Simulation summary

monoclinic Sr<sub>2</sub>Rh<sub>2</sub>As<sub>2</sub>N in C2/m by r2SCAN -> bare plasma frequency ω<sub>pl</sub> 3.39 eV, root-mean-square Fermi velocity 3.54 ×10⁵ m/s, product of electrical resistivity ρ and carrier mean free path λ 16.6 ×10⁻¹⁶ Ω m², lowest free-carrier plasma energy 2.28 eV, maximum plasma frequency 4.31 eV, resistivity × MFP along the best axis 10.8 ×10⁻¹⁶ Ω m²
hexagonal Cr<sub>3</sub>Fe<sub>3</sub>SiAs<sub>2</sub> in P-62m by r2SCAN -> bare plasma frequency ω<sub>pl</sub> 1.60 eV, root-mean-square Fermi velocity 1.49 ×10⁵ m/s, product of electrical resistivity ρ and carrier mean free path λ 31.3 ×10⁻¹⁶ Ω m², lowest free-carrier plasma energy 1.55 eV, maximum plasma frequency 1.62 eV, resistivity × MFP along the best axis 30.7 ×10⁻¹⁶ Ω m²
tetragonal La<sub>8</sub>Sn<sub>5</sub>Bi in I-4 by r2SCAN -> bare plasma frequency ω<sub>pl</sub> 1.23 eV, root-mean-square Fermi velocity 1.39 ×10⁵ m/s, product of electrical resistivity ρ and carrier mean free path λ 50.4 ×10⁻¹⁶ Ω m², lowest free-carrier plasma energy 1.16 eV, maximum plasma frequency 1.35 eV, resistivity × MFP along the best axis 43.4 ×10⁻¹⁶ Ω m²
cubic Pd<sub>2</sub>NiAl in Fm-3m by r2SCAN -> bare plasma frequency ω<sub>pl</sub> 4.38 eV, root-mean-square Fermi velocity 4.08 ×10⁵ m/s, product of electrical resistivity ρ and carrier mean free path λ 11.1 ×10⁻¹⁶ Ω m²